{"formula": "tetragonal RbScO2", "sg": "I-42d", "xc": "DFT (PBEsol)", "elastic modulus C13 [GPa]": 40.07, "elastic modulus C33 [GPa]": 47.10, "elastic modulus C44 [GPa]": 22.10, "Hill-averaged Poisson ratio": 0.335, "longitudinal sound velocity vl (polycrystalline) [km/s]": 4.516, "transverse acoustic velocity vT in polycrystalline form [km/s]": 2.248}
{"formula": "tetragonal W2IrRu", "sg": "P4/mmm", "xc": "HSEsol", "elastic modulus C13 [GPa]": 272.2, "elastic modulus C33 [GPa]": 594.9, "elastic modulus C44 [GPa]": 219.1, "Hill-averaged Poisson ratio": 0.288, "longitudinal sound velocity vl (polycrystalline) [km/s]": 5.709, "transverse acoustic velocity vT in polycrystalline form [km/s]": 3.114}
{"formula": "rhombohedral Al2B4N5As", "sg": "R3", "xc": "r2SCAN meta-GGA", "elastic modulus C13 [GPa]": 80.90, "elastic modulus C33 [GPa]": 334.7, "elastic modulus C44 [GPa]": 84.72, "Hill-averaged Poisson ratio": 0.243, "longitudinal sound velocity vl (polycrystalline) [km/s]": 10.19, "transverse acoustic velocity vT in polycrystalline form [km/s]": 5.938}
{"formula": "tetragonal AgLi2AsS4", "sg": "I-42m", "xc": "DFT (PBEsol)", "elastic modulus C13 [GPa]": 33.74, "elastic modulus C33 [GPa]": 45.06, "elastic modulus C44 [GPa]": 14.87, "Hill-averaged Poisson ratio": 0.351, "longitudinal sound velocity vl (polycrystalline) [km/s]": 4.238, "transverse acoustic velocity vT in polycrystalline form [km/s]": 2.033}
{"formula": "rhombohedral Rb2K2CdBi2", "sg": "R-3m", "xc": "DFT (PBEsol)", "elastic modulus C13 [GPa]": 4.66, "elastic modulus C33 [GPa]": 26.98, "elastic modulus C44 [GPa]": 2.56, "Hill-averaged Poisson ratio": 0.303, "longitudinal sound velocity vl (polycrystalline) [km/s]": 2.146, "transverse acoustic velocity vT in polycrystalline form [km/s]": 1.141}
{"formula": "SrCa2Al", "sg": "P4/mmm", "xc": "DFT (PBEsol)", "elastic modulus C13 [GPa]": 15.53, "elastic modulus C33 [GPa]": 33.81, "elastic modulus C44 [GPa]": 15.79, "free-carrier plasma energy averaged over all directions [eV]": 3.703, "unscreened plasma energy in the basal plane [eV]": 3.563, "unscreened plasma frequency along c [eV]": 3.969}
{"formula": "trigonal Li6OTe2", "sg": "P-3m1", "xc": "DFT (PBEsol)", "elastic modulus C13 [GPa]": 20.68, "elastic modulus C33 [GPa]": 52.68, "elastic modulus C44 [GPa]": 25.97, "Hill-averaged Poisson ratio": 0.244, "longitudinal sound velocity vl (polycrystalline) [km/s]": 4.284, "transverse acoustic velocity vT in polycrystalline form [km/s]": 2.494}
{"formula": "rhombohedral TiSi4C5", "sg": "R3m", "xc": "DFT (PBEsol)", "elastic modulus C13 [GPa]": 79.81, "elastic modulus C33 [GPa]": 472.1, "elastic modulus C44 [GPa]": 31.47, "Hill-averaged Poisson ratio": 0.316}
{"formula": "rhombohedral Cu2SnCl6", "sg": "R3", "xc": "HSE06+D3(BJ)", "elastic modulus C13 [GPa]": 7.59, "elastic modulus C33 [GPa]": 30.74, "elastic modulus C44 [GPa]": 5.40, "Hill-averaged Poisson ratio": 0.308}
{"formula": "trigonal Zn6SeTe5", "sg": "P3m1", "xc": "DFT (PBEsol)", "elastic modulus C13 [GPa]": 28.68, "elastic modulus C33 [GPa]": 103.2, "elastic modulus C44 [GPa]": 19.89, "Hill-averaged Poisson ratio": 0.299, "longitudinal sound velocity vl (polycrystalline) [km/s]": 3.839, "transverse acoustic velocity vT in polycrystalline form [km/s]": 2.056}
{"formula": "rhombohedral Zn2TiPbO6", "sg": "R3", "xc": "WC", "elastic modulus C13 [GPa]": 121.5, "elastic modulus C33 [GPa]": 229.9, "elastic modulus C44 [GPa]": 57.71, "Hill-averaged Poisson ratio": 0.339, "longitudinal sound velocity vl (polycrystalline) [km/s]": 6.050, "transverse acoustic velocity vT in polycrystalline form [km/s]": 2.983}
{"formula": "WPdNi2", "sg": "I-4m2", "xc": "DFT (PBEsol)", "elastic modulus C13 [GPa]": 207.6, "elastic modulus C33 [GPa]": 397.4, "elastic modulus C44 [GPa]": 141.8, "Hill-averaged Poisson ratio": 0.330, "longitudinal sound velocity vl (polycrystalline) [km/s]": 5.501, "transverse acoustic velocity vT in polycrystalline form [km/s]": 2.769}
{"formula": "tetragonal Ta6Mn4CoPd", "sg": "I4/mmm", "xc": "DFT (PBEsol)", "elastic modulus C13 [GPa]": 221.3, "elastic modulus C33 [GPa]": 290.6, "elastic modulus C44 [GPa]": 77.53, "largest on-site spin moment [μ_B]": 1.206, "Hill-averaged Poisson ratio": 0.371, "longitudinal sound velocity vl (polycrystalline) [km/s]": 4.852}
{"formula": "trigonal CsKRb2Te2", "sg": "P-3m1", "xc": "DFT (PBEsol)", "elastic modulus C13 [GPa]": 5.58, "elastic modulus C33 [GPa]": 16.87, "elastic modulus C44 [GPa]": 8.14, "Hill-averaged Poisson ratio": 0.310, "longitudinal sound velocity vl (polycrystalline) [km/s]": 2.339, "transverse acoustic velocity vT in polycrystalline form [km/s]": 1.227}
{"formula": "Al8NP7", "sg": "P-4m2", "xc": "DFT (PBEsol)", "elastic modulus C13 [GPa]": 72.51, "elastic modulus C33 [GPa]": 134.2, "elastic modulus C44 [GPa]": 65.02, "Hill-averaged Poisson ratio": 0.276, "HV (empirical estimate) [GPa]": 7.493, "longitudinal sound velocity vl (polycrystalline) [km/s]": 8.071}
{"formula": "tetragonal CrSn2", "sg": "I4/mmm", "xc": "optB88-vdW", "elastic modulus C13 [GPa]": 74.97, "elastic modulus C33 [GPa]": 121.5, "elastic modulus C44 [GPa]": 69.83, "Hill-averaged Poisson ratio": 0.262, "longitudinal sound velocity vl (polycrystalline) [km/s]": 4.531, "transverse acoustic velocity vT in polycrystalline form [km/s]": 2.574}